BaCu2InSe3S (space group #8), uniaxial [010] strain of -3%; DFT (PBEsol); mean atomic volume 23.6 Å³ per atom
PdS2F6 (space group P-1); rev-vdW-DF2; ρ_calc 3.486 g/cm³; average nearest-neighbor distance 1.746 Å; lattice parameter a 4.192 Å; unit-cell parameter b 4.628 Å; c 7.219 Å; average first-shell bond length around the F site 1.751 Å
ordered GaP0.25As0.25Sb0.5 (space group #38), at a pressure of 1 GPa; r2SCAN+rVV10; photon energy at which the absorption coefficient reaches 10 μm⁻¹ 1.808 eV; reflectance R at λ = 589 nm 38.86 %; RI at 589 nm 4.143; extinction coefficient k at 589 nm 0.807; RI at 193 nm 1.127; extinction coefficient k at 193 nm 2.560
CdI2-type YbI2; HSE06+D3; lattice parameter a 4.483 Å; c 7.109 Å; ρ_calc 5.728 g/cm³; average nearest-neighbor distance 3.118 Å; vs experiment: a = 4.48, c = 6.96 Å (CdI2 type (C6)), density 5.8 g/cm³ (hexagonal)